First-principles data

| Formula | Symmetry | System | Method | Remark | Result |
|---|---|---|---|---|---|
| tetragonal Ni3Ga | I4/mmm | +1.5% uniaxial strain along [110], other dimensions held | SOGGA11 | - | average Fermi velocity 1.551 10⁵ m/s; energy difference ΔE with respect to the unstrained lattice 1.493 meV/atom; uniaxial stress σ (positive in tension) 3.168 GPa |
| tetragonal titanium monosilicide | P4/mmm | on the lattice of TiAl | rev-vdW-DF2 | - | average Fermi velocity 4.425 10⁵ m/s; second-order elastic constant C11 179.1 GPa; second-order elastic constant C12 9.85 GPa; second-order elastic constant C13 53.75 GPa; second-order elastic constant C33 154.4 GPa; second-order elastic constant C44 33.07 GPa |
| α-cobalt | P63/mmc | -0.8% uniaxial strain along [1-100] | GGA-PBEsol | doubtful | average Fermi velocity 3.458 10⁵ m/s |
| orthorhombic silver antimony telluride | Cmmm | - | GGA-PBEsol | doubtful | average Fermi velocity 8.018 10⁵ m/s |